First-principles data

indium gallium zinc oxide (InGaZnO₄) (space group No. 10), N_O, Ga and Zn ordered in rows, charge 0, spin 1/2, on the O site with 2 Ga and 2 Zn at a mean 2.03 Å, about Cs symmetry, nucleus: O with 1 Ga at 1.95 Å and 3 In at 2.20 to 2.22 Å, 2.83 Å from the atom with the most spin, mean of 2 alike
functional: HSE06
smallest-magnitude principal value of the ¹⁷O hyperfine tensor: -2.40 MHz
¹⁷O principal hyperfine coupling constant (middle by magnitude): -2.56 MHz
¹⁷O A-tensor eigenvalue of largest magnitude: -14.8 MHz
core-polarisation term of the isotropic ¹⁷O HFCC: 3.14 MHz

amorphous SiO₂ bearing 4.1 OH groups per square nanometer, C atom (in C11H24N3Zr; bonded to 3 H and N; C-N 1.44 Å; one of 2 alike) of reacted ZrCp(NMe2)3 (turned into C11H24N3Zr (with H from the slab, on O)), coverage = 0.69/nm2
functional: HSE06 ΔSCF on r²SCAN+rVV10 geometries
remark: its lab check passed, but had no case like this; one small patch, and a learned potential made the glass; the surface is metastable, as it has a lower form; other products may be lower
C 1s core-electron binding energy (CEBE) from the adsorbate-free substrate's vacuum level on a scale anchored to one measured line: 290.40 eV

free-standing (001) slab of monoclinic (P21/c) HfO₂ with 6 cation layers, surface loading of 1 NH₃ for every 26 Å² of each face
functional: HSE06 on r²SCAN+rVV10 geometries
remark: not checked against measurements; sensitive to the arrangement of H; the k-mesh can miss a band edge
E_vac − E_CBM(bulk) at the surface with the higher vacuum level: 1.57 eV
E_vac − E_CBM(bulk) at the face with the lower vacuum level: 1.37 eV

a shorted capacitor of polar (Pca21) Hf0.5Zr0.5O2 (111) between Ru(0001) electrodes, 6 cation planes thick, ordered alloy, hcp Ru strained to fit the film, abrupt single-domain model, polarization counted from cubic fluorite, with 1/2 O added and 1/2 H added for each outermost cation at its top interface, polarized toward the top interface
functional: HSE06 band edges on the r²SCAN+rVV10 line-up
remark: this method missed its lab check; the film became distorted at an interface
n-type SBH (polarization away from the interface): 2.41 eV
n-type Schottky barrier with polarisation pointing towards the interface: 3.05 eV
depth of the valence-band maximum below the electrode Fermi level (P away from the interface): 3.40 eV
EF − EV at the interface that the polarisation points towards: 2.76 eV

bare Si(100) in the p(2×2) buckled-dimer reconstruction, I atom (bonded to Si, and to Si of the surface) of intact adsorbed SiI4, coverage = 0.85/nm2
functional: HSE06 ΔSCF on r²SCAN+rVV10 geometries
remark: its lab check passed, but had no case like this; at best metastable, as a reacted form is lower
I 3d5/2 core-electron binding energy (CEBE) from the adsorbate-free substrate's vacuum level on a scale anchored to one measured line: 625.72 eV

Mo (space group No. 229), Be on Mo's site at the coherent twin boundary on (112)
functional: r²SCAN
Bader charge of Be at the site nearest the fault plane: 0.70 e
nearest-neighbour distance of Be at the site closest to the fault plane: 2.717 Å
Bader charge on Be in the bulk-like region far from the fault: 0.71 e
Be nearest-neighbour distance far from the fault plane: 2.718 Å
defect relaxation volume away from the fault, in the bulk-like region: -4.8 Å^3

Cl at the (10-12)[1-210] symmetric tilt boundary in hexagonal close-packed Ru, solute coverage 1.46 atoms/nm²
functional: RPBE
remark: the same calculation in r2SCAN missed its lab check
most negative segregation energy among the sites, from the most stable site in bulk Ru (negative = attractive): -0.91 eV

cyclo[CH2CH2CH2CHCH] adsorbed on Si-terminated C49-TiSi2(021) (axes a < c < b)
functional: optB88-vdW//rev-vdW-DF2
remark: the same calculation in rev-vdW-DF2 missed its lab check
ΔE_ads (negative for stable adsorption): -1.23 eV
reaction energy of formation from gaseous CH₄ and gaseous H₂: 3.57 eV